Computed values

Q: What does r2SCAN+rVV10 give for SSn2Te in Pmc21, orthorhombic?
A: The density ρ is 5.71 g/cm^3, the signed distance to the hull of all other phases (positive above) is 43 meV/atom and the cohesive energy per atom is 3.49 eV per atom.

Task: estimate the r2SCAN result for C3Lu4 in I-43d, cubic.
Answer: density ρ 11.16 g/cm^3, signed distance to the hull of all other phases (positive above) -8 meV/atom and cohesive energy per atom 6.24 eV per atom

Q: What does r2SCAN give for Nb6Zr in R-3, rhombohedral?
A: The density ρ is 8.26 g/cm^3, the signed distance to the hull of all other phases (positive above) is 53 meV/atom, the cohesive energy per atom is 6.27 eV per atom and the total DOS at the Fermi energy is 1.47 per eV per atom.

Task: estimate the r2SCAN result for Ag2BaCu2Se4Tl in Cmm2, orthorhombic.
Answer: density ρ 7.18 g/cm^3, signed distance to the hull of all other phases (positive above) 36 meV/atom, cohesive energy per atom 3.42 eV per atom and total DOS at the Fermi energy 0.56 per eV per atom

Task: estimate the r2SCAN+U result for NiCr(BO3)2 in R-3.
Answer: density ρ 4.40 g/cm^3

Q: What does r2SCAN give for P3Sr in C2/m, monoclinic?
A: The density ρ is 3.36 g/cm^3, the signed distance to the hull of all other phases (positive above) is -30 meV/atom and the total DOS at the Fermi energy is 0.01 per eV per atom.

Task: estimate the r2SCAN result for In2O6W in P321, trigonal.
Answer: density ρ 7.66 g/cm^3, signed distance to the hull of all other phases (positive above) 1 meV/atom and cohesive energy per atom 5.35 eV per atom

Q: What does r2SCAN give for lead tungsten oxide-III?
A: The density ρ is 8.93 g/cm^3, the signed distance to the hull of all other phases (positive above) is 23 meV/atom and the cohesive energy per atom is 5.75 eV per atom.
When PbWO4 (tetragonal, I41/a) is measured, the density is 8.28 g/cm³.

Task: estimate the r2SCAN result for CLu2N in R-3m, rhombohedral.
Answer: density ρ 11.09 g/cm^3, signed distance to the hull of all other phases (positive above) 173 meV/atom, cohesive energy per atom 6.34 eV per atom and total DOS at the Fermi energy 0.46 per eV per atom

Task: estimate the r2SCAN result for NaO14Si4TaW in Pc, monoclinic.
Answer: density ρ 4.08 g/cm^3, signed distance to the hull of all other phases (positive above) 36 meV/atom and cohesive energy per atom 6.42 eV per atom

Task: estimate the r2SCAN result for AlAsO5Si in C2/m, monoclinic.
Answer: density ρ 3.25 g/cm^3, signed distance to the hull of all other phases (positive above) 68 meV/atom and cohesive energy per atom 5.67 eV per atom

Q: What does r2SCAN give for Al3GeMn2 in C2, monoclinic?
A: The density ρ is 5.13 g/cm^3, the signed distance to the hull of all other phases (positive above) is 88 meV/atom, the cohesive energy per atom is 3.67 eV per atom and the total DOS at the Fermi energy is 0.37 per eV per atom.

Q: What does r2SCAN+rVV10 give for Lu4O12Zr3 in P-1, triclinic?
A: The density ρ is 8.02 g/cm^3, the signed distance to the hull of all other phases (positive above) is -22 meV/atom and the cohesive energy per atom is 7.56 eV per atom.

Q: What does rev-vdW-DF2 give for SO2 (sulfurous anhydride) in Aea2, orthorhombic?
A: The density ρ is 1.99 g/cm^3 and the signed distance to the hull of all other phases (positive above) is -88 meV/atom.
In the lab, SO2 (phase not stated) shows a density of 1.9 g/cm³.

Task: estimate the r2SCAN+rVV10 result for NaSc2PS2 in R-3m.
Answer: density ρ 2.92 g/cm^3, signed distance to the hull of all other phases (positive above) 35 meV/atom and cohesive energy per atom 5.10 eV per atom

Task: estimate the r2SCAN result for Sr3Pt3P8 in I-43m.
Answer: density ρ 6.23 g/cm^3, signed distance to the hull of all other phases (positive above) 72 meV/atom, cohesive energy per atom 4.47 eV per atom and total DOS at the Fermi energy 0.27 per eV per atom